At the GGA-PBEsol level, monoclinic InGaAl2O6 [Cm] shows a lattice parameter a of 12.25 Å, a lattice parameter b of 3.047 Å and a lattice parameter c of 5.914 Å.